Calculated properties

When an unsaturated bond on a Si atom bonded to three O atoms, close to the interface of SiO₂ on Si₀.₅Ge₀.₅(001) strained to match Si (3.6 Å into the amorphous SiO2 from interface 2, total charge 0, reaction: Si-H + HCl → Si-Cl + H2) is calculated with r²SCAN (remark: one path at one site in one model; the products have a lower arrangement; not checked against measurements), the energy of the final state relative to the neutral passivated site alone and HCl in the gas is -0.57 eV.